- La3Pd2PtSn3 in P-62m, hexagonal: r2SCAN unscreened free-electron (Drude) plasma energy 1.92 eV, lowest of the three principal unscreened plasma energies 1.42 eV, first (lowest) plasmon energy 13.03 eV, solar absorptance of an opaque sample 47 %, T_vis of a 10 nm film 22 %, width of the energy range where the principal components of Re ε differ in sign 0.01 eV
- Sc3Rh4Ge in P4/mmm, tetragonal: r2SCAN unscreened free-electron (Drude) plasma energy 3.52 eV, lowest of the three principal unscreened plasma energies 3.40 eV, first (lowest) plasmon energy 13.36 eV, negative of the ratio of the real to the imaginary part of the permittivity at 633 nm 0.01, solar absorptance of an opaque sample 48 %, T_vis of a 10 nm film 37 %
- SrAu11Zn in C2/m, monoclinic: r2SCAN unscreened free-electron (Drude) plasma energy 5.51 eV, lowest of the three principal unscreened plasma energies 4.90 eV, negative of the ratio of the real to the imaginary part of the permittivity at 633 nm 1.2, solar absorptance of an opaque sample 29 %, T_vis of a 10 nm film 39 %, width of the energy range where the principal components of Re ε differ in sign 0.00 eV
- MgPt7Sn2P2 in I4/mmm, tetragonal: r2SCAN unscreened free-electron (Drude) plasma energy 4.35 eV, lowest of the three principal unscreened plasma energies 3.28 eV, first (lowest) plasmon energy 16.84 eV, negative of the ratio of the real to the imaginary part of the permittivity at 633 nm 0.11, solar absorptance of an opaque sample 36 %, T_vis of a 10 nm film 19 %
- Nb5Cu4Si4 in I4/m, tetragonal: r2SCAN unscreened free-electron (Drude) plasma energy 2.53 eV, lowest of the three principal unscreened plasma energies 2.38 eV, first (lowest) plasmon energy 19.61 eV, solar absorptance of an opaque sample 45 %, T_vis of a 10 nm film 23 %, width of the energy range where the principal components of Re ε differ in sign 0.00 eV
- Hg2SnS in P21/m, monoclinic: r2SCAN+rVV10 unscreened free-electron (Drude) plasma energy 3.00 eV, lowest of the three principal unscreened plasma energies 2.06 eV, first (lowest) plasmon energy 12.37 eV, solar absorptance of an opaque sample 51 %, T_vis of a 10 nm film 23 %, width of the energy range where the principal components of Re ε differ in sign 0.00 eV
- TaW3 in Immm: r2SCAN unscreened free-electron (Drude) plasma energy 6.60 eV, lowest of the three principal unscreened plasma energies 6.39 eV, negative of the ratio of the real to the imaginary part of the permittivity at 633 nm 0.10, solar absorptance of an opaque sample 37 %, T_vis of a 10 nm film 20 %, width of the energy range where the principal components of Re ε differ in sign 0.00 eV
- Heusler Rh2MnPb: r2SCAN unscreened free-electron (Drude) plasma energy 4.68 eV, first (lowest) plasmon energy 13.54 eV, solar absorptance of an opaque sample 48 %, T_vis of a 10 nm film 30 %, mean imaginary dielectric constant ε₂ due to interband transitions at wavelengths of 800 to 2500 nm 21